DFT results

compound	symmetry	functional	result
hexagonal La$_5$MnPb$_3$	P6$_3$/mcm	GGA-PBE	formation energy -0.37 eV/atom
HfWC2	R-3m	MACE-MPA-0 (machine-learned potential)	volume 11.2 Å³/atom